First-principles data

Calculations on a neutral Ni-on-Mg antisite defect (NiMg) in Mg4RhNi in I422 (24 atoms/cell) with DFT-HSE06 yield a density of states within about 0.4 eV of the Fermi level of 0.375 states/eV per atom.
Calculations on PdPtSi4 in Fdd2 with DFT-PBEsol yield an energy of mixing from PtSi2 and PdSi2 in the Pnnm structure of -1.169 meV/atom.
Calculations on the (100) facet of α-cristobalite GeO2 in P41212 (slab thickness = 12.5 Å) with DFT-r2SCAN yield a surface energy of 0.59 J/m².
Calculations on MgLa9Sn2 in P4/mmm with DFT-r2SCAN (remark: doubtful: the average over energy may be far from the value at the Fermi level itself, and can even change the other way) yield a density of states within about 0.4 eV of the Fermi level of 1.228 states/eV per atom.